oxygen vacancy in amorphous In–Ga–Zn–O (In:Ga:Zn = 2:1:1), 171-atom model no. 6
functional: r2SCAN
remark: a learned potential made the glass; not checked against measurements; the RPA puts such levels lower in energy
(+2/0) charge transition level below the conduction band minimum, between the most stable site of each charge state: -0.51 eV